{"compound": "CaSiN2", "space_group": "I-42d", "system": "(110) surface, 9.2 Å film", "method": "MS1", "valence band maximum below the vacuum level [eV]": 4.39}
{"compound": "IrZnGa4", "space_group": "I4/mcm", "system": "neutral Zn-on-Ga antisite, 24-atom cell", "method": "TM", "density of states within about 0.4 eV of the Fermi energy [states/eV per atom]": 0.420}
{"compound": "Fe8 Si1", "space_group": "I4/mmm, tetragonal", "system": "(100) slab, slab thickness = 10.9 Å", "method": "HSE06", "remark": "doubtful: it includes the strain energy of another functional's geometry", "surface energy γ [J/m2]": 1.21}
{"compound": "dhcp Al", "system": "neutral single vacancy (v_Al) (site 2 of 2), 36-atom host supercell, chemical potentials taken from the elemental phases", "method": "MEAM (force field)", "defect formation energy [eV]": 0.68}
{"compound": "Ag1 Cu5", "space_group": "Cmmm, orthorhombic", "system": "(010) slab, slab thickness = 21.9 Å", "method": "HISS", "remark": "doubtful", "density of states within about 0.2 eV of the Fermi energy [states/eV per atom]": 0.183}
{"compound": "NbS2F2", "space_group": "P-1", "system": "sheet, 2 layers", "method": "LDA", "valence band maximum below the vacuum level [eV]": 5.66}
{"compound": "Ca4S3", "space_group": "R-3m", "system": "(10-11) surface, 6.8 Å film", "method": "HSE06", "remark": "doubtful: it includes the strain energy of another functional's geometry", "surface energy γ [J/m2]": 1.00}
{"compound": "MnFe3Co3", "space_group": "R3m", "system": "(11-20) surface, 4.9 Å film", "method": "GGA-PBEsol", "remark": "doubtful", "surface energy γ [J/m2]": 3.00}